Within r2SCAN meta-GGA, BeCu2Os3Sc3 (space group No. 74) is found to have a formation enthalpy of -0.37 eV atom⁻¹.
Within r2SCAN meta-GGA, Sr2BiRuO6 (space group C2/m) is found to have a formation enthalpy of -2.03 eV atom⁻¹.
Within r2SCAN+U, Fe3MnF12 (space group No. 15) is found to have a formation enthalpy of -2.66 eV atom⁻¹.
Cr2AgS3Cl (space group No. 166) was studied in DFT (PBE), where its formation enthalpy equals -0.62 eV atom⁻¹.
Within r2SCAN+rVV10, TlCuF6 (space group R-3) is found to have a formation enthalpy of -1.85 eV atom⁻¹.
Within r2SCAN meta-GGA, Al3Ru2Zr2Sc3 (space group No. 123) (no spin) is found to have a formation enthalpy of -0.57 eV atom⁻¹.
Within r2SCAN meta-GGA, Na2ZnC2O6 (space group No. 148) is found to have a formation enthalpy of -1.74 eV atom⁻¹.
Within r2SCAN meta-GGA, ordered W0.25Mo0.75O2 (space group No. 1) is found to have a formation enthalpy of -2.12 eV atom⁻¹.